Relaxed structures from a DFT study of interstitial O next to interstitial O in InGaZnO4 (P2/m)

They can include metastable forms and reference structures, such as a clean host or a free molecule. Learned potentials proposed many of the starting structures, and made any amorphous part.

A periodic cell (Ga24In24O98Zn24, charge +2), relaxed in HSE06:
170
Lattice="-6.6269 -7.6318 8.5523 -6.6422 7.5823 -8.6074 -3.3892 -9.5682 -8.6349" pbc="T T T"
O -9.985 -1.942 -14.991
Ga -8.367 -2.89 -14.741
O -13.334 -5.797 -12.851
O -6.724 -5.734 -12.807
O -8.354 -2.907 -12.82
O -9.997 -0.074 -12.817
O -10.005 -5.775 -12.715
O -11.639 -2.92 -12.7
O -8.255 2.825 -12.611
In -11.671 -4.844 -11.713
In -8.365 -4.808 -11.699
In -9.992 -1.972 -11.697
In -6.679 -1.967 -11.666
In -8.338 0.864 -11.68
O -11.715 -6.753 -10.718
O -6.718 -3.877 -10.669
O -8.353 -1.034 -10.684
O -8.39 -6.693 -10.559
O -10.003 -3.883 -10.62
O -6.664 1.737 -10.466
Zn -13.301 -4.006 -8.82
Zn -11.658 -6.755 -8.731
Zn -5.039 -6.693 -8.689
Ga -10.008 -3.895 -8.692
Zn -6.678 -3.861 -8.689
Ga -11.557 -0.975 -8.743
Zn -8.306 -1.027 -8.699
Ga -13.343 -9.594 -8.608
Ga -8.381 -6.714 -8.619
Ga -5.003 -1.019 -8.585
Ga -8.332 4.698 -8.554
Ga -6.78 -9.55 -8.527
O -10.019 -2.031 -8.532
Ga -6.685 1.806 -8.523
O -13.387 -7.71 -8.431
O -6.764 -7.663 -8.372
O -11.578 -4.82 -8.4
O -8.407 -4.835 -8.396
O -6.725 3.707 -8.435
O -9.958 -7.664 -8.318
O -4.954 -4.755 -8.276
O -6.603 -1.931 -8.284
O -8.305 0.9 -8.265
Ga -12.71 -2.292 -6.569
O -11.429 -1.035 -6.557
O -13.389 -9.626 -6.504
O -6.732 -9.608 -6.48
O -15.024 -6.772 -6.48
O -8.351 4.725 -6.484
O -11.579 -6.753 -6.356
O -8.403 -6.735 -6.444
O -13.16 -4.023 -6.412
O -10.077 -3.889 -6.422
O -3.378 -3.89 -6.376
O -5.066 -1.016 -6.399
O -6.726 1.848 -6.444
O -9.956 -9.563 -6.35
O -4.96 -6.671 -6.337
O -6.608 -3.827 -6.329
O -8.23 -0.973 -6.334
O -9.929 1.889 -6.329
O -4.965 4.806 -6.345
Ga -8.351 -10.541 -6.176
Ga -9.966 -7.7 -6.155
Zn -11.675 -10.538 -6.095
Zn -13.323 -7.693 -6.091
Zn -6.687 -7.642 -6.094
Ga -3.355 -7.637 -6.147
Zn -8.333 -4.804 -6.074
Ga -5 -4.803 -6.142
Ga -6.65 -1.953 -6.128
Ga -8.324 0.91 -6.134
Zn -5.036 -10.51 -6.041
Ga -11.557 -4.94 -6.044
Zn -9.83 -1.995 -5.967
Zn -5.028 0.924 -6.023
Zn -6.658 3.781 -6.041
Zn -3.539 -2.049 -5.883
O -12.857 -2.253 -4.355
O -8.34 -10.537 -4.243
O -9.978 -7.693 -4.209
O -5 -4.781 -4.191
O -6.677 -1.953 -4.179
O -8.32 0.899 -4.198
O -10.008 -13.385 -4.117
O -11.643 -10.531 -4.114
O -13.271 -7.682 -4.108
O -6.651 -7.647 -4.115
O -11.628 -4.88 -4.132
O -8.31 -4.786 -4.082
O -11.612 0.865 -4.062
O -4.994 0.952 -4.05
O -9.956 -1.951 -4.01
O -3.363 -1.864 -3.937
In -11.67 -12.44 -3.111
In -8.355 -12.444 -3.137
In -9.985 -9.599 -3.124
In -6.679 -9.567 -3.145
In -11.617 -6.788 -3.062
In -8.321 -6.716 -3.118
In -5.008 -6.688 -3.123
In -6.662 -3.852 -3.066
In -9.957 1.874 -3.101
In -6.659 1.887 -3.062
In -9.959 -3.88 -3.03
In -3.346 -3.84 -3.039
In -8.302 -0.992 -3.048
In -5.069 -0.967 -3.033
In -3.378 1.95 -3.04
In -13.262 -4.024 -2.879
In -11.539 -0.969 -2.918
In -1.871 -0.872 -2.642
O -11.707 -14.359 -2.115
O -6.714 -11.48 -2.143
O -8.328 -8.644 -2.117
O -9.98 -5.807 -2.062
O -3.365 -5.765 -2.073
O -8.358 -14.344 -2.003
O -9.986 -11.484 -1.996
O -11.619 -8.666 -1.968
O -5.011 -8.586 -2.015
O -6.667 -5.768 -1.971
O -11.654 -2.931 -2.048
O -5.031 -2.907 -2.04
O -6.698 -0.022 -2.046
O -8.3 -2.901 -1.935
O -1.644 -2.88 -1.926
O -9.917 -0.002 -1.921
O -3.503 0.094 -1.836
Zn -8.336 -8.593 -0.184
Ga -8.358 -14.341 -0.057
Ga -9.986 -11.478 -0.065
Zn -9.982 -5.757 -0.089
Zn -3.343 -5.738 -0.085
Zn -11.632 -2.901 -0.052
Zn -5.006 -2.895 -0.066
Zn -6.653 -0.027 -0.064
Ga -6.688 -5.763 -0.045
Ga -8.319 -2.899 0.001
O -1.763 -0.977 0.054
O -9.96 -15.251 0.243
O -8.391 -12.459 0.162
O -10.005 -9.607 0.195
O -11.678 -6.777 0.21
O -5.076 -6.716 0.19
O -6.72 -3.898 0.215
O -8.356 -1.019 0.207
O -11.569 -0.946 0.238
O -6.558 -9.538 0.258
O -8.269 -6.688 0.337
O -9.921 -3.815 0.287
O -3.288 -3.808 0.304
O -4.964 -0.959 0.354
O -8.346 -2.905 2.149
O -6.698 -5.764 2.211
O -8.588 -8.39 2.29
O -9.987 -5.626 2.254
O -4.913 -2.85 2.267
Ga -9.976 -3.755 2.443
Ga -8.371 -6.43 2.542
Zn -6.627 -3.808 2.529
Ga -3.307 -3.815 2.457
Zn -8.313 -12.444 2.562
Zn -4.989 -6.699 2.557
O -7.392 -8.642 2.883
O -7.533 -9.503 4.08
O -8.368 -6.665 4.448
In -6.647 -5.732 5.505
O -6.671 -7.689 6.495
Zn -6.637 -7.617 8.536

A periodic cell (Ga24In24O98Zn24, charge +1, net moment 1 μB), relaxed in HSE06:
170
Lattice="-6.6269 -7.6318 8.5523 -6.6422 7.5823 -8.6074 -3.3892 -9.5682 -8.6349" pbc="T T T"
O -9.967 -1.939 -14.946
Ga -8.356 -2.889 -14.734
O -13.339 -5.8 -12.829
O -6.709 -5.758 -12.792
O -8.355 -2.905 -12.796
O -9.997 -0.063 -12.802
O -9.996 -5.77 -12.699
O -11.643 -2.921 -12.693
O -8.308 2.824 -12.649
In -11.669 -4.843 -11.702
In -8.361 -4.814 -11.687
In -10.002 -1.969 -11.686
In -6.69 -1.956 -11.664
In -8.329 0.894 -11.671
O -11.698 -6.765 -10.72
O -6.718 -3.871 -10.678
O -8.365 -1.017 -10.676
O -8.378 -6.72 -10.565
O -10.008 -3.873 -10.575
Ga -13.356 -9.601 -8.651
Zn -11.651 -6.784 -8.743
Zn -5.057 -6.744 -8.679
Zn -13.271 -3.99 -8.729
Zn -6.704 -3.869 -8.701
Ga -11.651 -1.036 -8.655
Zn -8.346 -1.009 -8.701
Zn -9.962 1.845 -8.674
Ga -6.714 -9.582 -8.615
Ga -14.997 -6.763 -8.633
Ga -8.375 -6.738 -8.618
Ga -10.007 -3.893 -8.639
Ga -5.051 -1.013 -8.604
Ga -6.69 1.853 -8.588
Ga -8.32 4.711 -8.581
O -13.382 -7.724 -8.441
O -6.769 -7.713 -8.439
O -8.405 -4.861 -8.418
O -10.049 -2.014 -8.425
O -6.71 3.737 -8.393
O -9.957 -7.674 -8.317
O -11.564 -4.867 -8.33
O -5.03 -4.822 -8.287
O -6.654 -1.938 -8.304
O -8.275 0.923 -8.282
O -13.378 -9.625 -6.493
O -6.733 -9.601 -6.453
O -15.024 -6.782 -6.489
O -8.382 -6.756 -6.462
O -11.635 -1.029 -6.463
O -13.168 -3.988 -6.355
O -3.451 -3.982 -6.421
O -10.026 -3.903 -6.449
O -5.15 -0.993 -6.439
O -6.701 1.851 -6.43
O -8.346 4.699 -6.444
O -9.938 -9.566 -6.346
O -11.571 -6.763 -6.333
O -4.992 -6.728 -6.325
O -6.63 -3.825 -6.322
O -8.289 -0.95 -6.346
O -9.917 1.899 -6.341
O -4.95 4.81 -6.303
Zn -11.669 -10.522 -6.096
Ga -8.326 -10.519 -6.149
Zn -5.03 -10.519 -6.068
Zn -13.317 -7.697 -6.097
Ga -9.958 -7.7 -6.135
Ga -3.354 -7.65 -6.133
Ga -11.563 -4.913 -6.147
Ga -5.059 -4.867 -6.132
Zn -8.331 -4.831 -6.053
Zn -9.94 -1.971 -6.071
Ga -6.723 -1.943 -6.146
Ga -8.302 0.93 -6.137
Zn -6.705 -7.685 -6.033
Zn -4.986 0.941 -6.042
Zn -6.642 3.785 -6.045
Zn -3.775 -2.182 -5.899
O -8.341 -10.529 -4.209
O -9.962 -7.681 -4.191
O -11.63 -4.829 -4.21
O -5.007 -4.799 -4.197
O -13.265 -1.968 -4.225
O -6.666 -1.932 -4.199
O -8.306 0.912 -4.201
O -9.99 -13.38 -4.112
O -11.644 -10.521 -4.111
O -13.289 -7.673 -4.112
O -6.679 -7.645 -4.051
O -8.302 -4.809 -4.068
O -9.956 -1.933 -4.087
O -11.617 0.926 -4.089
O -4.936 0.939 -4.057
O -3.359 -1.965 -3.987
In -11.67 -12.439 -3.12
In -8.346 -12.434 -3.104
In -10.002 -9.587 -3.112
In -6.67 -9.576 -3.1
In -11.643 -6.733 -3.117
In -5.001 -6.7 -3.102
In -13.286 -3.887 -3.078
In -9.976 -3.848 -3.102
In -6.655 -3.828 -3.106
In -11.618 -0.989 -3.075
In -8.312 -0.985 -3.074
In -9.953 1.866 -3.09
In -6.636 1.878 -3.086
In -8.322 -6.7 -3.011
In -3.344 -3.861 -2.999
In -5.004 -0.968 -3.022
In -1.679 -0.974 -3.016
In -3.337 1.916 -2.99
O -11.694 -14.343 -2.105
O -6.702 -11.496 -2.098
O -8.35 -8.66 -2.075
O -10.039 -5.754 -2.106
O -3.362 -5.772 -2.05
O -11.656 -2.912 -2.099
O -5.029 -2.895 -2.056
O -6.671 -0.03 -2.071
O -8.338 -14.332 -1.974
O -10.001 -11.501 -1.987
O -11.646 -8.624 -1.984
O -5.01 -8.593 -1.969
O -13.295 -5.783 -1.975
O -6.58 -5.695 -1.983
O -8.31 -2.889 -1.966
O -9.96 -0.03 -1.964
O -1.66 -2.865 -1.922
O -3.312 -0.014 -1.931
Zn -8.33 -9.016 -0.192
O -8.27 -6.317 -0.103
Zn -10.142 -5.615 -0.144
Ga -6.524 -5.615 -0.062
Zn -11.655 -2.853 -0.119
Zn -4.953 -2.832 -0.082
Zn -6.634 -0.023 -0.084
Ga -10.055 -11.562 -0.047
Ga -8.317 -2.864 -0.03
O -8.401 -12.462 0.175
O -10.134 -9.703 0.173
O -11.705 -6.755 0.182
O -5.047 -6.729 0.213
O -6.672 -3.776 0.194
O -8.352 -0.991 0.18
O -1.72 -0.989 0.214
O -9.961 -15.258 0.253
O -6.527 -9.643 0.277
O -3.277 -3.798 0.298
O -9.942 -3.729 0.28
O -11.573 -0.935 0.275
O -4.924 -0.918 0.31
O -8.347 -7.352 0.853
O -8.197 -9.422 2.134
O -6.697 -5.693 2.096
O -8.338 -2.885 2.146
O -9.926 -5.611 2.215
O -4.89 -2.82 2.272
Zn -8.323 -12.431 2.529
Ga -6.358 -9.756 2.509
Zn -5.001 -6.663 2.538
Zn -6.615 -3.757 2.542
Ga -3.296 -3.806 2.479
Ga -9.961 -3.746 2.455
Ga -8.311 -6.438 2.597
O -8.812 -8.458 2.768
O -8.282 -6.617 4.447
In -6.611 -5.705 5.578
O -6.666 -7.652 6.512
Zn -6.639 -7.623 8.505

A periodic cell (Ga24In24O98Zn24), relaxed in HSE06:
170
Lattice="-6.6269 -7.6318 8.5523 -6.6422 7.5823 -8.6074 -3.3892 -9.5682 -8.6349" pbc="T T T"
O -9.982 -1.943 -14.944
Ga -8.38 -2.928 -14.744
O -6.686 -5.736 -12.856
O -13.358 -5.781 -12.846
O -8.392 -2.912 -12.794
O -10.045 -0.079 -12.78
O -10.016 -5.802 -12.656
O -11.663 -2.912 -12.671
O -8.318 2.806 -12.66
In -11.689 -4.832 -11.711
In -8.36 -4.803 -11.743
In -10.034 -1.976 -11.638
In -6.716 -1.97 -11.619
In -8.381 0.894 -11.629
O -11.784 -6.717 -10.73
O -8.216 -6.64 -10.672
O -6.733 -3.882 -10.656
O -8.406 -1.032 -10.641
O -10.019 -3.899 -10.537
O -9.901 -7.691 -8.949
Zn -11.669 -6.765 -8.783
Ga -8.325 -6.772 -8.773
Ga -13.372 -9.584 -8.659
Zn -5.041 -6.719 -8.743
Zn -6.721 -3.882 -8.673
Zn -8.365 -1.004 -8.663
Ga -10.027 -3.898 -8.603
Ga -5.061 -0.993 -8.562
Ga -6.699 1.857 -8.582
O -6.705 -7.753 -8.528
O -13.459 -7.72 -8.444
O -10.083 -1.996 -8.445
O -6.726 3.736 -8.411
O -8.426 -4.918 -8.335
O -5.006 -4.798 -8.276
O -6.66 -1.932 -8.263
O -8.295 0.932 -8.307
O -11.619 -4.832 -8.23
O -11.337 -7.332 -6.843
O -8.298 -7.285 -6.728
O -6.697 -9.683 -6.456
O -15.118 -6.749 -6.467
O -10.077 -3.749 -6.456
O -11.722 -0.992 -6.476
O -6.712 1.846 -6.456
O -9.914 -9.719 -6.398
O -13.41 -9.647 -6.449
O -3.425 -3.864 -6.438
O -13.308 -3.757 -6.354
O -5.053 -0.983 -6.445
O -8.333 4.675 -6.431
O -4.982 -6.675 -6.325
O -6.603 -3.786 -6.346
O -8.272 -0.934 -6.326
O -9.911 1.885 -6.332
O -4.954 4.765 -6.312
Zn -11.705 -10.559 -6.076
Ga -8.282 -10.598 -6.146
Zn -5.004 -10.565 -6.051
Ga -3.395 -7.653 -6.116
Ga -5.02 -4.794 -6.128
Ga -11.671 -4.624 -6.119
Ga -6.65 -1.903 -6.142
Zn -3.356 -1.924 -6.062
Ga -8.297 0.938 -6.093
Zn -13.557 -7.772 -6.007
Zn -6.523 -7.804 -6.035
O -12.043 -6.458 -5.962
Zn -8.353 -4.503 -5.98
Zn -10.013 -1.839 -6.044
Zn -5.016 0.95 -6.015
Zn -6.649 3.753 -5.994
Ga -9.936 -7.973 -5.863
O -8.879 -6.339 -5.786
O -8.358 -10.521 -4.194
O -5.035 -4.796 -4.195
O -11.653 -4.717 -4.167
O -13.306 -1.929 -4.219
O -6.665 -1.947 -4.218
O -8.299 0.938 -4.169
O -9.997 -13.354 -4.135
O -11.65 -10.515 -4.084
O -10.111 -7.813 -4.06
O -6.701 -7.645 -4.089
O -9.979 -1.902 -4.07
O -3.318 -1.922 -4.089
O -11.615 0.931 -4.106
O -13.36 -7.709 -4.038
O -8.321 -4.668 -3.99
O -5 0.963 -4.043
In -11.685 -12.442 -3.136
In -8.353 -12.432 -3.106
In -6.708 -9.565 -3.058
In -11.717 -6.705 -3.076
In -8.36 -6.672 -3.116
In -5.044 -6.691 -3.072
In -13.318 -3.841 -3.083
In -3.353 -3.834 -3.086
In -11.644 -0.971 -3.073
In -8.323 -0.975 -3.097
In -4.993 -0.98 -3.109
In -1.682 -0.957 -3.066
In -9.974 1.873 -3.108
In -3.3 1.896 -3.131
In -10.007 -3.805 -3.013
In -6.665 -3.809 -3.019
In -10.032 -9.629 -2.93
In -6.621 1.879 -2.858
O -11.689 -14.352 -2.168
O -6.716 -11.486 -2.071
O -8.362 -8.599 -2.074
O -10.039 -5.781 -2.109
O -3.403 -5.739 -2.066
O -11.687 -2.871 -2.06
O -5.002 -2.893 -2.078
O -6.666 -0.141 -2.103
O -8.378 -14.323 -2.008
O -5.051 -8.589 -1.961
O -13.331 -5.757 -1.979
O -6.687 -5.748 -1.963
O -9.976 -0.015 -1.961
O -3.322 -0.026 -1.994
O -10.016 -11.527 -1.947
O -11.708 -8.631 -1.931
O -1.699 -2.865 -1.948
O -8.333 -2.844 -1.923
Ga -8.395 -14.338 -0.069
Zn -6.68 -11.475 -0.088
Zn -8.341 -8.598 -0.095
Zn -10.004 -5.753 -0.119
Zn -3.351 -5.737 -0.081
Zn -11.65 -2.888 -0.082
Zn -4.98 -2.886 -0.094
Zn -6.616 -0.054 -0.101
Ga -3.313 -0.05 -0.062
Ga -10.027 -11.504 -0.001
Ga -5.044 -8.597 -0.021
Ga -6.687 -5.736 -0.024
Ga -8.33 -2.863 0.002
Ga -1.684 -2.883 -0.005
O -10.066 -9.612 0.145
O -9.985 -15.263 0.244
O -8.405 -12.464 0.181
O -11.711 -6.738 0.154
O -5.076 -6.711 0.177
O -6.712 -3.853 0.159
O -8.374 -0.977 0.211
O -1.709 -1.01 0.181
O -6.636 -9.523 0.271
O -8.292 -6.651 0.282
O -9.934 -3.813 0.28
O -3.276 -3.804 0.312
O -11.576 -0.95 0.297
O -4.895 -0.96 0.286
O -6.708 -5.741 2.121
O -8.345 -2.907 2.11
O -8.286 -8.541 2.213
O -9.928 -5.706 2.241
O -4.906 -2.877 2.254
Ga -8.31 -6.661 2.411
Ga -9.95 -3.824 2.409
Zn -8.335 -12.408 2.518
Ga -6.679 -9.48 2.45
Zn -5.005 -6.646 2.52
Zn -6.642 -3.815 2.526
Ga -3.291 -3.823 2.461
O -8.29 -6.685 4.348
In -6.636 -5.712 5.491
O -6.677 -7.62 6.502
Zn -6.638 -7.625 8.485

A periodic cell (Ga24In24O98Zn24, charge -1, net moment 1 μB), relaxed in HSE06:
170
Lattice="-6.6269 -7.6318 8.5523 -6.6422 7.5823 -8.6074 -3.3892 -9.5682 -8.6349" pbc="T T T"
O -9.98 -1.947 -14.931
Ga -8.369 -2.884 -14.733
O -13.343 -5.804 -12.835
O -6.73 -5.713 -12.786
O -8.359 -2.896 -12.794
O -10.004 -0.065 -12.795
O -10 -5.766 -12.702
O -11.65 -2.921 -12.688
O -8.305 2.802 -12.646
In -11.674 -4.847 -11.704
In -8.369 -4.801 -11.679
In -10.009 -1.968 -11.679
In -6.691 -1.952 -11.655
In -8.335 0.89 -11.66
O -11.706 -6.776 -10.728
O -6.726 -3.853 -10.665
O -8.369 -1.019 -10.662
O -8.392 -6.709 -10.557
O -10.013 -3.87 -10.569
Zn -11.65 -6.796 -8.752
Ga -13.363 -9.607 -8.666
Zn -5.064 -6.747 -8.652
Zn -13.274 -4.014 -8.717
Zn -6.704 -3.862 -8.69
Zn -8.34 -1.016 -8.683
Ga -15.002 -6.786 -8.64
Ga -8.376 -6.742 -8.61
Ga -10.004 -3.901 -8.63
Ga -11.66 -1.05 -8.624
Ga -5.029 -1.01 -8.587
Ga -6.696 1.852 -8.582
O -6.777 -7.73 -8.46
O -13.38 -7.734 -8.444
O -8.4 -4.864 -8.412
O -10.045 -2.021 -8.408
O -6.724 3.739 -8.408
O -9.957 -7.68 -8.317
O -11.554 -4.883 -8.339
O -5.044 -4.821 -8.277
O -6.637 -1.929 -8.282
O -8.285 0.921 -8.283
O -13.382 -9.636 -6.496
O -15.029 -6.811 -6.495
O -8.377 -6.761 -6.465
O -11.68 -1.063 -6.473
O -6.737 -9.6 -6.443
O -13.183 -4.039 -6.396
O -3.432 -4.028 -6.445
O -10.027 -3.917 -6.446
O -5.069 -1.006 -6.437
O -6.707 1.849 -6.436
O -8.353 4.694 -6.443
O -9.934 -9.572 -6.348
O -11.568 -6.778 -6.33
O -4.998 -6.736 -6.335
O -6.627 -3.825 -6.314
O -8.271 -0.96 -6.348
O -9.932 1.889 -6.348
O -4.964 4.818 -6.316
Zn -11.668 -10.52 -6.09
Ga -8.321 -10.521 -6.144
Zn -5.041 -10.526 -6.072
Zn -13.315 -7.709 -6.097
Ga -9.953 -7.706 -6.123
Ga -3.364 -7.665 -6.129
Ga -11.568 -4.923 -6.142
Ga -5.052 -4.862 -6.129
Zn -9.957 -1.971 -6.081
Ga -6.673 -1.936 -6.147
Ga -8.311 0.922 -6.146
Zn -6.707 -7.694 -6.009
Zn -8.326 -4.832 -6.041
Zn -3.563 -2.146 -5.997
Zn -4.978 0.941 -6.043
Zn -6.652 3.786 -6.048
O -8.339 -10.527 -4.201
O -9.952 -7.686 -4.18
O -11.626 -4.849 -4.212
O -5.011 -4.816 -4.2
O -13.168 -2.084 -4.222
O -6.664 -1.929 -4.208
O -8.311 0.91 -4.211
O -9.983 -13.354 -4.115
O -11.642 -10.507 -4.105
O -13.292 -7.677 -4.11
O -8.299 -4.822 -4.057
O -9.942 -1.939 -4.1
O -11.628 0.922 -4.106
O -4.944 0.958 -4.061
O -6.683 -7.644 -4.03
O -3.402 -1.996 -4.043
In -11.674 -12.428 -3.117
In -8.346 -12.434 -3.098
In -9.995 -9.587 -3.09
In -6.674 -9.577 -3.077
In -11.642 -6.74 -3.115
In -5.004 -6.701 -3.081
In -13.28 -3.898 -3.06
In -9.977 -3.851 -3.105
In -6.65 -3.827 -3.108
In -11.625 -1.008 -3.103
In -8.31 -0.988 -3.084
In -4.993 -0.97 -3.062
In -9.964 1.856 -3.109
In -6.639 1.877 -3.092
In -8.321 -6.7 -2.957
In -3.346 -3.854 -3.023
In -3.342 1.945 -2.965
O -11.695 -14.289 -2.061
O -6.7 -11.507 -2.09
O -10.058 -5.748 -2.1
O -11.635 -2.921 -2.082
O -5.03 -2.892 -2.063
O -6.666 -0.035 -2.082
O -8.34 -14.349 -1.982
O -10.004 -11.503 -1.982
O -8.348 -8.668 -2.044
O -11.643 -8.624 -1.97
O -13.299 -5.793 -1.969
O -3.364 -5.764 -2.046
O -6.568 -5.683 -1.969
O -8.307 -2.887 -1.973
O -1.671 -2.846 -1.956
O -9.969 -0.038 -1.977
O -3.295 -0.027 -1.977
O -5.01 -8.6 -1.948
O -8.289 -6.296 -0.167
Zn -8.329 -9.002 -0.126
Zn -3.335 -5.74 -0.065
Zn -10.155 -5.593 -0.127
Zn -11.662 -2.844 -0.112
Zn -4.956 -2.831 -0.094
Zn -6.628 -0.026 -0.096
Ga -10.054 -11.589 -0.043
Ga -6.543 -5.616 -0.033
Ga -8.317 -2.856 -0.038
Ga -1.687 -2.866 -0.018
Ga -3.322 -0.024 -0.032
O -8.403 -12.493 0.147
O -9.966 -15.284 0.24
O -10.13 -9.73 0.173
O -11.714 -6.752 0.182
O -5.055 -6.738 0.216
O -6.676 -3.762 0.188
O -8.353 -0.984 0.173
O -1.725 -0.991 0.221
O -6.539 -9.664 0.281
O -3.279 -3.796 0.291
O -9.943 -3.702 0.277
O -11.592 -0.918 0.263
O -4.917 -0.916 0.298
O -8.477 -7.316 0.809
O -6.714 -5.688 2.05
O -9.955 -5.58 2.193
O -8.341 -2.878 2.152
O -8.268 -9.35 2.261
O -4.893 -2.82 2.265
Zn -8.32 -12.463 2.54
Ga -6.459 -9.784 2.475
Zn -5.036 -6.69 2.525
Zn -6.622 -3.764 2.544
Ga -3.301 -3.812 2.47
Ga -9.969 -3.732 2.467
Ga -8.338 -6.449 2.574
O -8.306 -8.231 3.147
O -8.309 -6.376 4.47
In -8.307 -8.598 5.357
In -6.627 -5.686 5.58
O -6.702 -7.673 6.447
Zn -6.659 -7.635 8.439

A periodic cell (Ga24In24O98Zn24, charge -1, net moment 1 μB), relaxed in HSE06:
170
Lattice="-6.6269 -7.6318 8.5523 -6.6422 7.5823 -8.6074 -3.3892 -9.5682 -8.6349" pbc="T T T"
O -9.992 -1.966 -14.947
Ga -8.405 -2.973 -14.732
O -13.347 -5.794 -12.829
O -6.685 -5.751 -12.843
O -8.384 -2.929 -12.787
O -10.028 -0.095 -12.781
O -11.654 -2.927 -12.665
O -8.295 2.791 -12.676
O -10.008 -5.813 -12.634
In -11.678 -4.842 -11.678
In -8.351 -4.818 -11.703
In -10.021 -1.977 -11.622
In -6.688 -1.983 -11.62
In -8.348 0.888 -11.636
O -11.772 -6.737 -10.705
O -6.703 -3.887 -10.659
O -8.365 -1.029 -10.66
O -8.221 -6.661 -10.621
O -10.002 -3.885 -10.548
O -9.904 -7.676 -8.859
Zn -11.693 -6.806 -8.734
Ga -8.336 -6.756 -8.664
Zn -5.055 -6.721 -8.74
Zn -13.276 -3.92 -8.667
Zn -6.699 -3.882 -8.667
Zn -8.334 -0.981 -8.673
Ga -9.997 -3.832 -8.6
O -10.063 -1.919 -8.561
Ga -5.04 -1.004 -8.559
Ga -6.678 1.853 -8.592
Ga -8.322 4.692 -8.612
O -13.506 -7.771 -8.541
O -6.714 -7.749 -8.48
O -8.402 -4.87 -8.384
O -6.72 3.729 -8.421
O -11.552 -4.851 -8.283
O -4.985 -4.801 -8.278
O -6.643 -1.937 -8.267
O -8.277 0.949 -8.32
O -11.571 -7.503 -6.789
O -8.343 -6.911 -6.624
O -10.01 -3.618 -6.593
O -13.442 -9.707 -6.475
O -15.172 -6.782 -6.49
O -11.695 -0.979 -6.476
O -9.884 -9.566 -6.399
O -6.718 -9.638 -6.449
O -3.398 -3.887 -6.433
O -13.225 -3.791 -6.374
O -5.051 -1.011 -6.433
O -6.694 1.847 -6.447
O -8.329 4.676 -6.424
O -5.011 -6.683 -6.315
O -6.632 -3.838 -6.337
O -8.237 -0.911 -6.333
O -9.892 1.895 -6.325
O -4.956 4.732 -6.305
O -12.378 -6.439 -6.245
Ga -11.536 -4.714 -6.187
Zn -11.658 -10.487 -6.098
Ga -8.311 -10.547 -6.142
Zn -6.661 -7.716 -6.072
Ga -3.445 -7.675 -6.116
Zn -8.403 -4.802 -6.082
Ga -5.015 -4.8 -6.139
Ga -6.657 -1.951 -6.142
Zn -3.339 -1.943 -6.064
Ga -8.278 0.949 -6.07
Zn -5.038 -10.553 -6.043
Zn -13.663 -7.868 -5.97
Zn -9.972 -1.801 -6.043
Zn -5.004 0.929 -6.009
Zn -6.65 3.747 -5.971
Ga -9.904 -7.721 -5.929
O -10.064 -5.845 -5.561
O -8.346 -10.543 -4.19
O -11.653 -4.751 -4.177
O -4.999 -4.802 -4.2
O -6.652 -1.953 -4.212
O -13.289 -1.949 -4.226
O -9.988 -13.366 -4.135
O -11.632 -10.522 -4.101
O -10.004 -7.829 -4.057
O -6.7 -7.651 -4.087
O -9.947 -1.927 -4.078
O -3.307 -1.924 -4.086
O -11.599 0.917 -4.095
O -8.291 0.929 -4.15
O -13.313 -7.725 -4.042
O -8.233 -4.771 -4.05
O -4.991 0.954 -4.032
In -11.669 -12.449 -3.147
In -8.341 -12.442 -3.096
In -6.694 -9.574 -3.065
In -11.659 -6.725 -3.099
In -5.03 -6.698 -3.094
In -13.294 -3.862 -3.099
In -9.96 -3.857 -3.101
In -6.643 -3.834 -3.059
In -3.332 -3.845 -3.096
In -11.626 -1.003 -3.081
In -8.304 -0.991 -3.081
In -4.984 -0.987 -3.094
In -1.67 -0.969 -3.069
In -9.969 1.856 -3.069
In -3.304 1.891 -3.103
In -10.002 -9.636 -2.969
In -8.331 -6.706 -3.047
In -6.609 1.877 -2.833
O -11.685 -14.359 -2.166
O -6.705 -11.495 -2.056
O -10.011 -5.776 -2.094
O -3.379 -5.75 -2.075
O -11.644 -2.914 -2.09
O -4.991 -2.908 -2.083
O -6.654 -0.138 -2.076
O -8.395 -14.328 -2.011
O -8.334 -8.636 -2.039
O -5.057 -8.575 -1.979
O -13.292 -5.778 -1.988
O -1.68 -2.88 -1.952
O -9.968 -0.063 -1.971
O -3.31 -0.031 -1.976
O -10.004 -11.527 -1.948
O -11.672 -8.64 -1.932
O -6.655 -5.751 -1.945
O -8.317 -2.888 -1.944
Ga -8.418 -14.363 -0.057
Zn -8.316 -8.62 -0.069
Zn -9.987 -5.756 -0.104
Zn -3.335 -5.732 -0.089
Zn -11.636 -2.919 -0.115
Zn -4.975 -2.883 -0.098
Zn -6.615 -0.032 -0.056
Ga -10.003 -11.513 0.001
Ga -5.033 -8.574 -0.036
Ga -6.672 -5.731 -0.013
Ga -8.322 -2.87 -0.008
Ga -10.004 -0.053 -0.023
Ga -3.32 -0.044 -0.037
O -10.017 -15.289 0.223
O -8.386 -12.482 0.182
O -10.049 -9.622 0.169
O -11.694 -6.748 0.169
O -5.059 -6.694 0.186
O -6.705 -3.849 0.179
O -8.37 -0.989 0.202
O -1.722 -1.02 0.19
O -6.601 -9.532 0.279
O -8.272 -6.66 0.285
O -9.918 -3.817 0.297
O -3.275 -3.802 0.313
O -11.599 -0.993 0.273
O -4.9 -0.963 0.289
O -6.698 -5.739 2.134
O -8.336 -2.878 2.127
O -8.253 -8.56 2.217
O -9.911 -5.714 2.245
O -4.901 -2.846 2.266
Ga -6.63 -9.518 2.437
Ga -8.292 -6.676 2.421
Ga -9.931 -3.822 2.419
Zn -8.271 -12.438 2.492
Zn -4.988 -6.641 2.529
Zn -6.637 -3.8 2.524
Ga -3.294 -3.811 2.48
O -8.289 -6.696 4.357
In -6.63 -5.726 5.494
O -6.665 -7.645 6.494
Zn -6.646 -7.647 8.48
